SevenNet-l3i5 (machine-learned potential) gives PtNi3Si4 (space group Pm, no. 6) (+2.25% shear strain between [100] and [010]) an E_strain of 1.547 meV atom⁻¹ and a shearing stress (τ) of 1.697 GPa.
LDA predicts that tetragonal PbTiO3 (space group P4mm) (+1.5% uniaxial strain along [110]) has an E_strain of 1.926 meV atom⁻¹ and a uniaxial stress (tension positive) of 3.448 GPa.
PET-OMat-S+D3(BJ) (machine-learned potential) predicts that AlBNP (space group P-6m2, no. 187) (+3% uniaxial strain along [11-20]) has an E_strain of 13.67 meV atom⁻¹ and a uniaxial stress (tension positive) of 10.21 GPa.
rigid-ion Morse (force field) gives monoclinic ZrO2 (space group P21/c) (-0.75% biaxial strain in the (010) plane) an E_strain of 1.062 meV atom⁻¹ and an average of the two in-plane principal stresses (tension taken as positive) of -1.979 GPa.
GGA-PBE predicts that Ge2SiN4 (space group Imma, no. 74) (-3% biaxial strain in the (001) plane) (remark: doubtful) has an E_strain of 25.01 meV atom⁻¹.
MACE-MPA-0 (machine-learned potential) predicts that ordered NbW0.5Mo0.5 (space group Pmm2, no. 25) (+2% biaxial strain in the (001) plane) has an E_strain of 12.89 meV atom⁻¹ and an average of the two in-plane principal stresses (tension taken as positive) of 5.839 GPa.
MACE-MPA-0 (machine-learned potential) predicts that Mg2ZrO4 (space group Imma) (+3% uniaxial strain along [010]) has an E_strain of 7.191 meV atom⁻¹ and a uniaxial stress (tension positive) of 6.194 GPa.
PW91 gives Cu7Zn (space group P2/m, no. 10) (+1.6% biaxial strain in the (001) plane) (remark: doubtful: it includes the strain energy of another functional's geometry) an E_strain of 5.680 meV atom⁻¹.
rigid-ion Morse (force field) predicts that ordered Sn0.5Si0.5O2 (space group P2, no. 3) (+1% biaxial strain in the (001) plane) has an E_strain of 0.296 meV atom⁻¹ and an average of the two in-plane principal stresses (tension taken as positive) of 0.288 GPa.
r²SCAN gives ordered Li3OCl0.5Br0.5 (space group P4/mmm, no. 123) (+2% biaxial strain in the (001) plane, other dimensions held) an E_strain of 3.687 meV atom⁻¹ and an average of the two in-plane principal stresses (tension taken as positive) of 2.364 GPa.
GGA-PBEsol predicts that GaBP2 (space group R3m) (-0.5% uniaxial strain along [0001]) has an E_strain of 0.325 meV atom⁻¹ and a uniaxial stress (tension positive) of -1.309 GPa.
SevenNet-0 (machine-learned potential) predicts that Ti3Hf2C2N3 (space group Cm, no. 8) (-4.5% biaxial strain in the (010) plane, other dimensions held) has an E_strain of 89.58 meV atom⁻¹ and an average of the two in-plane principal stresses (tension taken as positive) of -32.78 GPa.